Simulation summary

With LC-ωPBE-D3(BJ)/SMD//B3LYP-D4, we obtain for the aqueous cleavage of the Ge-Si bond of Ge(OH)2-Si on an edge of a ten-atom cage cut from silicon and capped with H, as on a (100) face, with Si elsewhere (a cluster model of SiGe) by HF (3 further explicit waters, etchant at 1 mol/L, associative path) (remark: this method missed its lab check; the change with temperature is unreliable; ωB97M-V's barriers for Ge and SiGe are far above those from measured etch rates) a log10 of the Eyring rate per bond in s⁻¹ (80 °C, 1 mol/L of etchant) of -10.9. With ωB97M-V/C-PCM//B3LYP-D4, we obtain for the aqueous cleavage of the Al-N bond of Al(OH)F(H2O)-NHAl(OH)2(H2O) (a cluster model of AlN) by HCl (3 further explicit waters, etchant at 1 mol/L, its parts already together, a path on which the metal first binds the new group) (remark: this method missed its lab check; the change with temperature is unreliable; the metal has fewer neighbors than in many solids, so may react far more easily than its film; the metal may hold too few waters; ωB97M-V's barriers on metals are below measured ones; forms with a further bridge, which can be much lower, were left out) a log10 of the Eyring rate per bond in s⁻¹ (80 °C, 1 mol/L of preassociated etchant) of -0.8. With ωB97M-V/C-PCM//B3LYP-D4, we obtain for the aqueous cleavage of the Si-Ge bond of SiF3-Ge(SiH3)3 (a cluster model of SiGe) by OH⁻ (3 further explicit waters, etchant at 1 mol/L, associative path) (remark: this method missed its lab check; the change with temperature is unreliable; rough, as its top isn't a saddle; ωB97M-V's barriers for Ge and SiGe are far above those from measured etch rates) a log10 of the Eyring rate per bond in s⁻¹ (80 °C, 1 mol/L of etchant) of 5.6. With PBE0-D3(BJ)/SMD//B3LYP-D4, we obtain for splitting of Si(OH)3–CH3 (a cluster mimicking low-k organosilica) at the Si–C bond by HF2⁻ under aqueous conditions (1 explicit waters beyond the reactants, c(etchant) = 1 mol/L, associative) (remark: this method missed its lab check; the change with temperature is unreliable; B3LYP-D4 and ωB97M-V disagree, so the saddle may be misplaced; with so few waters the barrier may be far off) a log10 of the Eyring rate per bond in s⁻¹ (80 °C, 1 mol/L of etchant) of -11.2. With r2SCAN-D4/SMD//B3LYP-D4, we obtain for the aqueous cleavage of the Si-H bond of SiH2(OH)-H by HF2⁻ (3 further explicit waters, etchant at 1 mol/L, associative path) (remark: this method missed its lab check; the change with temperature is unreliable) a log10 of the Eyring rate per bond in s⁻¹ (80 °C, 1 mol/L of etchant) of 5.9. Calculations on HF2⁻(aq) with NH4⁺(aq) cleaving the Si-Si bond of Si(OH)-Si at a corner of a ten-atom silicon cluster capped with H modelling a (111) surface (associative route in 1 M pre-associated etchant with 3 extra explicit solvent waters) with ωB97M-V/C-PCM//B3LYP-D4 (remark: this method missed its lab check; the change with temperature is unreliable) yield a log10 of the Eyring rate per bond in s⁻¹ (80 °C, 1 mol/L of preassociated etchant) of -0.2. Calculations on SiH(SiH3)F-H + F⁻ (aqueous Si-H cleavage, Si cluster model) (extra explicit waters: 3, etchant: 1 M, mechanism: associative) with r2SCAN-D4/SMD//B3LYP-D4 (remark: this method missed its lab check; the change with temperature is unreliable) yield a log10 of the Eyring rate per bond in s⁻¹ (80 °C, 1 mol/L of etchant) of 1.0. With r2SCAN-D4/SMD//B3LYP-D4, we obtain for HBr attack on a Zn(OH)(H2O)2-SeH cluster representing ZnSe with Zn–Se bond rupture in aqueous medium (explicit solvation by 3 extra waters, 1 molar etchant in preassociated form, bond from metal to entering group formed first) (remark: this method missed its lab check; the change with temperature is unreliable; the metal has fewer neighbors than in many solids, so may react far more easily than its film; the metal may hold too few waters; ωB97M-V's barriers on metals are below measured ones) a log10 of the Eyring rate per bond in s⁻¹ (80 °C, 1 mol/L of preassociated etchant) of 5.1. Calculations on the aqueous cleavage of the Si-N bond of SiF3-NHSiH3 (a cluster model of silicon nitride) by H3PO4 (2 further explicit waters, etchant at 1 mol/L, associative path) with ωB97M-V/C-PCM//B3LYP-D4 (remark: this method missed its lab check; the change with temperature is unreliable; rough, as its top isn't a saddle; ωB97M-V's Si-N barriers are far below those from measured etch rates) yield a log10 of the Eyring rate per bond in s⁻¹ (80 °C, 1 mol/L of etchant) of 5.5 and a log10 of the Eyring rate per bond in s⁻¹ (160 °C, 1 mol/L of etchant) of 6.3. Calculations on the aqueous cleavage of the Si-C bond of Si(OH)2F-CH2SiH3 (a cluster model of SiC or SiCO) by HF with H3O⁺ (3 further explicit waters, etchant at 1 mol/L, its parts already together, associative path) with r2SCAN-D4/SMD//B3LYP-D4 (remark: this method missed its lab check; the change with temperature is unreliable) yield a log10 of the Eyring rate per bond in s⁻¹ (80 °C, 1 mol/L of preassociated etchant) of -9.2. Calculations on the aqueous cleavage of the Ti-N bond of Ti(NH2)3-NHTi(NH2)3 (a cluster model of a nitrogen-rich nitride of Ti) by HO2⁻ (keeping its O-O bond) (explicit solvation by 3 further H2O, 1 mol dm⁻³ etchant, mechanism in which the metal first coordinates the new ligand) with LC-ωPBE-D3(BJ)/SMD//B3LYP-D4 (remark: this method missed its lab check; the change with temperature is unreliable; the metal has fewer neighbors than in many solids, so may react far more easily than its film; the metal may hold too few waters; ωB97M-V's barriers on metals are below measured ones; forms with a further bridge, which can be much lower, were left out) yield a log10 of the Eyring rate per bond in s⁻¹ (80 °C, 1 mol/L of etchant) of 6.0. Calculations on the aqueous cleavage of the Si-Cl bond of Si(SiH3)3-Cl (a cluster model of silicon after a halogen's etch) by water (helped by F⁻) (3 further explicit waters, etchant at 1 mol/L, direct path with no adduct) with ωB97M-V/C-PCM//B3LYP-D4 (remark: this method missed its lab check; the change with temperature is unreliable; another of the molecules may react from a side branch more easily; rough, as its top isn't a saddle) yield a log10 of the Eyring rate per bond in s⁻¹ (80 °C, 1 mol/L of etchant) of 6.0. With r2SCAN-D4/SMD//B3LYP-D4, we obtain for HF-induced Zr–N bond rupture in the oxidized zirconium nitride surface model Zr(OH)3-NHZr(OH)3 under aqueous conditions (explicit solvation by 3 further H2O, 1 mol dm⁻³ etchant, mechanism in which the metal first coordinates the new ligand) (remark: this method missed its lab check; the metal has fewer neighbors than in many solids, so may react far more easily than its film; the metal may hold too few waters; ωB97M-V's barriers on metals are below measured ones; forms with a further bridge, which can be much lower, were left out) a log10 of the Eyring rate per bond in s⁻¹ (25 °C, 1 mol/L of etchant) of 4.1. Calculations on the oxidative reaction between the HO2⁻ ion and the Si–H bond of SiH(SiH3)2–H (a molecular model of silicon) in aqueous medium (reactants plus 4 explicit H2O, etchant conc. 1 M, multistep oxidative route) with r2SCAN-D4/SMD//B3LYP-D4 (remark: this method missed its lab check; the change with temperature is unreliable) yield a log10 of the Eyring rate per bond in s⁻¹ (80 °C, 1 mol/L of etchant) of 5.3. With LC-ωPBE-D3(BJ)/SMD//B3LYP-D4, we obtain for the attack of aqueous HF2⁻, accompanied by NH4⁺, that breaks the Ge–Ge bond of the Ge cluster model GeH(OH)2-GeH3 (associative route in 1 M pre-associated etchant with 3 extra explicit solvent waters) (remark: this method missed its lab check; the change with temperature is unreliable; ωB97M-V's barriers for Ge and SiGe are far above those from measured etch rates) a log10 of the Eyring rate per bond in s⁻¹ (80 °C, 1 mol/L of preassociated etchant) of -11.2. Calculations on Si–N bond cleavage in water of the SiON model cluster Si(OSiH3)3–NHSiH3 by HF2⁻ accompanied by NH4⁺ (associative route in 1 M pre-associated etchant with 3 extra explicit solvent waters) with ωB97M-V/C-PCM//B3LYP-D4 (remark: this method missed its lab check; the change with temperature is unreliable; ωB97M-V's Si-N barriers are far below those from measured etch rates) yield a log10 of the Eyring rate per bond in s⁻¹ (80 °C, 1 mol/L of preassociated etchant) of 2.0. Calculations on the wet-etch step in which aqueous F⁻ breaks the Si-C bond of the SiC or SiCO model cluster SiF3-CH2Si(OH)3 (extra explicit waters: 3, etchant: 1 M, mechanism: associative) with LC-ωPBE-D3(BJ)/SMD//B3LYP-D4 (remark: this method missed its lab check; the change with temperature is unreliable) yield a log10 of the Eyring rate per bond in s⁻¹ (80 °C, 1 mol/L of etchant) of -4.8. With PBE0-D3(BJ)/SMD//B3LYP-D4, we obtain for the aqueous cleavage of the Si-Si bond of Si(SiH3)F2-SiH3 (a cluster model of silicon) by HF2⁻ with NH4⁺ (3 further explicit waters, etchant at 1 mol/L, its parts already together, associative path) (remark: this method missed its lab check; rough, as its top isn't a saddle; B3LYP-D4 and ωB97M-V disagree, so the saddle may be misplaced) a log10 of the Eyring rate per bond in s⁻¹ (25 °C, 1 mol/L of preassociated etchant) of -0.2. Calculations on the cleavage of the Ti–O bond by aqueous F⁻ in the Ti(OH)3-OTi(OH)3 cluster model of TiO2 (explicit solvation by 3 further H2O, 1 mol dm⁻³ etchant, mechanism in which the metal first coordinates the new ligand) with ωB97M-V/SMD//B3LYP-D4 (remark: this method missed its lab check; the metal has fewer neighbors than in many solids, so may react far more easily than its film; the metal may hold too few waters; ωB97M-V's barriers on metals are below measured ones; forms with a further bridge, which can be much lower, were left out) yield a log10 of the Eyring rate per bond in s⁻¹ (25 °C, 1 mol/L of etchant) of 5.8. With r2SCAN-D4/SMD//B3LYP-D4, we obtain for the aqueous cleavage of the Si-Si bond of Si(OH)3-SiH2SiH3 (a cluster model of silicon) by F⁻ (3 further explicit waters, etchant at 1 mol/L, associative path) (remark: this method missed its lab check; the change with temperature is unreliable) a log10 of the Eyring rate per bond in s⁻¹ (80 °C, 1 mol/L of etchant) of 5.7. With DLPNO-CCSD(T)/CBS//B3LYP-D4 plus ωB97M-V/SMD solvation, we obtain for the aqueous cleavage of the Ge-Si bond of GeH2(SiH3)-SiH3 (a cluster model of SiGe) by F⁻ (1 further explicit water, etchant at 1 mol/L, direct path with no adduct) (remark: this method missed its lab check; the change with temperature is unreliable; with so few waters the barrier may be far off; ωB97M-V's barriers for Ge and SiGe are far above those from measured etch rates) a log10 of the Eyring rate per bond in s⁻¹ (80 °C, 1 mol/L of etchant) of -10.9. Calculations on the HF-assisted Si-O hydrolysis step in aqueous etching of SiO2 (modeled by the Si(OH)2F-OSi(OH)3 cluster) (extra explicit waters: 3, etchant: 1 M, mechanism: associative) with PBE0-D3(BJ)/SMD//B3LYP-D4 (remark: this method missed its lab check; the change with temperature is unreliable) yield a log10 of the Eyring rate per bond in s⁻¹ (80 °C, 1 mol/L of etchant) of 2.3. With PBE0-D3(BJ)/SMD//B3LYP-D4, we obtain for the aqueous oxidation of the Si-H bond of SiH-H on an edge of a ten-atom cage cut from silicon and capped with H, as on a (100) face (a cluster model of silicon) by ClO⁻ (reactants plus 3 explicit H2O, etchant conc. 1 M, multistep oxidative route) (remark: this method missed its lab check; the change with temperature is unreliable; only the oxidant's O transfer was searched, and its Cl transfer may be much faster) a log10 of the Eyring rate per bond in s⁻¹ (80 °C, 1 mol/L of etchant) of 0.3. With PBE0-D3(BJ)/SMD//B3LYP-D4, we obtain for the Si-O bond-breaking step in wet etching of SiO2 (modeled by the Si(OH)2F-OSiH3 cluster) by liquid water (1 further explicit water, in pure water, associative path) (remark: this method missed its lab check; the change with temperature is unreliable) a log10 of the Eyring rate per bond in s⁻¹ (80 °C, in pure water) of -0.2 and a log10 of the Eyring rate per bond in s⁻¹ (160 °C, in pure water) of 0.6.